First-principles data

- amorphous InGaZnO4, O atom (bonded to 1 In and 3 Zn; 3.52 Å from the defect) at interstitial H (charge +1; as a hydroxyl; nearest metals Zn at 2.2 Å, Ga at 2.3 Å, In at 2.4 Å, In at 2.6 Å and Zn at 2.7 Å): HSE06 on r2SCAN geometries (remark: such values missed their lab check; a learned potential made the glass) ¹⁷O quadrupole coupling constant (C_Q) 1.92 MHz